formula, symmetry, case, method, magnetization M [μB/atom]
Co₂In₃Si, Fd-3m, -, PBE, 0.00
MoReSe3Te, P3m1, at 6 GPa, LDA (VWN), 0.00
Sr₃HfMn₂O₉, P4/mmm, at the lattice parameters of Sr₃HfTi₂O₉, PBE, 0.42
Mo₂FeB₂, P4/mbm, +2% uniaxial strain parallel to [100], PBE, 0.37
MoCo₂, Fd-3m, "(001) biaxial strain, ε∥ = +2.4%, ε⊥ = 0", PBEsol, 0.61
Pt₄Co₂Ge₃, Amm2, (001) in-plane biaxial strain of +0.5%, PBE, 0.18
CoNiSi, F-43m, -, LDA (VWN), 0.32
Nb₃Cr₂N₅, C2/m, -, LDA, 0.47
MnCoNi₆, P4/mmm, -, PBE, 1.14
ScBiFe₂O₆, R3, "AFM, alternating (0001) planes", PBEsol, 0.00
CdMnSeTe, P3m1, at the lattice parameters of CdZnSeTe, r2SCAN, 1.25
CrFeGa2, P4/mmm, +2.4% uniaxial strain along [110], PBE, 0.00
LiPrTl₂, R-3m, (10-10) in-plane biaxial strain of -1.2%, PBE, 0.00
Cd₄Mn₂Se₃Te₃, Pm, "(001) biaxial strain, ε∥ = -3.6%, ε⊥ = 0", RPBE, 0.83
TbCdAs, P-6m2, on the lattice of TbInAs, LDA, 2.14
Y3Cr6Si2, I-42m, -, PBE, 0.00